With rev-vdW-DF2 on r²SCAN+rVV10 geometries, we obtain for the reaction Si-O + H2 → Si-H + H-O of one molecule with one Si-O bond in amorphous SiO2 (densified) (attack on Si bonded to 4 O, cleaving one typical 1.62 Å bond to O that bridges 2 Si at 137°) (remark: barely checked against measurements; the glass is a bond-switching model; probably about 0.2 eV too low, to judge by coupled cluster on molecules) a transition state energy ETS (referenced to the free gas and pristine glass) of 2.68 eV and an activation barrier ΔE‡ referenced to the molecule's most stable precursor state at the bond of 2.24 eV.